Task: estimate the r²SCAN ΔSCF on r²SCAN+rVV10 geometries result for a C atom (in C3H9Si; bonded to 3 H and Si; one of 3 alike) of the adsorbed product of the step SiMe3(NMe2) → SiMe3* + NMe2* on bare Cu(111) slab (coverage 1.14 × 10¹⁴ cm⁻²) (remark: not checked against measurements; the product may have lower forms).
Answer: C 1s binding energy plus the adsorbate-free surface's work function, minus the 1s binding energy of C bonded to 3 H and one Si in gas-phase Me3SiNMe2 -1.18 eV, initial-state C 1s CLS (ref.: C bonded to 3 H and Si in gas-phase DMATMS, work function Φ of the adsorbate-free surface added) 1.05 eV and ΔBE_final(C 1s) (screening term, vs C bonded to 3 H and Si in gas-phase Me3SiNMe2, adsorbate-free surface WF added) -2.23 eV

Task: estimate the RPBE//rev-vdW-DF2 result for the reaction Mo(CH2CHCH2)(Cp)* → Mo(Cp)* + CH2CHCH2* on Mo(110) (remark: this method puts whole depositions too far uphill).
Answer: energy of reaction with all species adsorbed separately 0.07 eV

Q: What does PBEsol ΔSCF on r²SCAN+rVV10 geometries give for a C atom (in a molecule with no bond to the surface; bonded to 3 H and C; C-C 1.50 Å; one of 2 alike) of intact adsorbed (2,4-dimethylpentadienyl)(ethylcyclopentadienyl)ruthenium on SiO₂ (amorphous, 4.1 surface OH per nm²) (coverage 0.69 × 10¹⁴ cm⁻²) (remark: its lab check passed, but had no case like this; one small patch, and a learned potential made the glass; the surface is metastable, as it has a lower form)?
A: The carbon 1s ionisation energy referred to the adsorbate-free surface's vacuum level after calibration against a single measured line is 290.31 eV.

Q: What does r²SCAN+rVV10 give for an O dangling bond on an O with a single Hf neighbor near the interface of amorphous HfO₂ on single-layer WS₂ (2.0 Å from interface 1 on the amorphous HfO₂ side) (remark: one site in one model; the same calculation in HSE06 missed its lab check)?
A: The effective correlation energy U (negative for negative-U behavior), charge state 0 is 0.32 eV.

Task: estimate the r²SCAN on r²SCAN+rVV10 geometries result for intact adsorbed GaEt3 on Ir(111), with a quarter layer of O in fcc hollows (2×2) (coverage 0.98 per nm²) (remark: at best metastable, as a reacted form is lower).
Answer: WF after adsorption 4.89 eV

Q: What does HSE06 on r²SCAN geometries give for a Ga atom (bonded to 4 O; 3.91 Å from the defect) at an O vacancy (charge +2; the missing O was bonded to 3 In and 1 Ga; nearest metals In at 2.1 Å, Ga at 2.3 Å, In at 2.5 Å, In at 3.0 Å and Ga at 3.3 Å) in amorphous InGaZnO₄ (remark: such values missed their lab check; a learned potential made the glass; includes a lasting rearrangement of the glass)?
A: The ⁷¹Ga quadrupole coupling C_Q (eQV_zz/h) is 19.7 MHz.

Task: estimate the r²SCAN+rVV10//rev-vdW-DF2 result for surface-bound SiF₂I₂ on silicon-terminated tetragonal MoSi₂(112) (remark: the same calculation in rev-vdW-DF2 missed its lab check).
Answer: adsorbate binding energy (negative = attractive) -0.56 eV and E_f (vs. HF(g), SiH₄(g), HI(g), H₂(g)) -4.55 eV

Task: estimate the r²SCAN+rVV10 result for one He atom in amorphous SiC:H dielectric whose H atomic fraction is 42% (represented by Si₄₀C₄₄H₆₀) (remark: not checked against measurements; the glass is a bond-switching model).
Answer: 5-cell median of the bottleneck energy on the easiest permeation path through the glass, relative to the permeant in vacuum 0.58 eV, ZPE-corrected permeation barrier (highest point on the lowest-barrier path through the glass, relative to the free gas, median of 5 cells) 0.63 eV, median diffusion activation energy ED (5 cells, maximum along the most favourable pathway through the glass, measured from the most stable site) 0.60 eV and diffusion barrier height ΔE‡ + ΔZPE (highest point of the easiest path through the glass minus the lowest site, median of 5 cells) 0.62 eV

Q: What does rev-vdW-DF2//r²SCAN+rVV10 give for HfCl4 adsorbed on a full inhibitor layer of aniline (bound by aniline → C6H6N* + H*; 4.5 per nm²) on clean C54-TiSi₂(001) surface (slab cell with a surface area of 1.57 nm²) (remark: not checked against measurements; the slab has a lower form)?
A: The molecular adsorption energy (negative if bound) is -0.31 eV.

Task: estimate the r²SCAN+rVV10 result for a free-standing (001) slab of polar orthorhombic (Pca21) HfO₂ with 4 cation layers (without surface passivation, polar axis along [001], surfaces designated by the film's polarization as cut) (remark: not checked against measurements; the film left that phase as it relaxed, and what it became depends on the search; the k-mesh can miss a band edge).
Answer: ionisation energy EI on the P+ side 7.24 eV, VBM depth below the vacuum level of the negative polar face 7.24 eV, electron affinity (EA) on the face with positive polarisation charge 2.73 eV, E_vac − E_CBM at the negative polar face 2.73 eV and calculated band gap (counting any surface states) 4.50 eV

Q: What does r²SCAN+rVV10 give for the band of the Ge-H stretch of GeH bonded to Ge and two Si (one mode per cell) at the reacting site after the step AsH3(g) → AsH2* + H* (at the two atoms of one dimer (bare Ge and bare Ge)) on Si(001)-(2×1) slab with the remaining surface sites passivated by hydrogen (A_cell = 2.4 nm²) (remark: not checked against measurements; this method's intensities are noisy on Si and Ge, and weak ones by twofold or more; the product may have lower forms)?
A: The integrated IR absorption intensity per cell, polarised along the surface normal is 22 km/mol.

Q: What does RPBE//rev-vdW-DF2 give for AlH(N(CH₃)₂)(ads) → AlH(ads) + N(CH₃)₂(ads) on NiAl(110) (Al/Ni-terminated) (remark: this method puts whole depositions too far uphill)?
A: The energy of reaction with all species adsorbed separately is 0.83 eV.